Simulation summary

We ran r2SCAN+rVV10//rev-vdW-DF2 on the reaction Ti(CH3)2Cp2* → Ti(CH3)Cp2* + CH3* on Si-terminated C54-TiSi2(111) precovered with 2.8 (Cp) per nm² (supercell area of 1.82 nm²) (remark: the same calculation in rev-vdW-DF2 missed its lab check on clean surfaces' barriers; no saddle, and the path may rise further) and found that its proposed-path barrier height above the adsorbed initial state is 0.21 eV.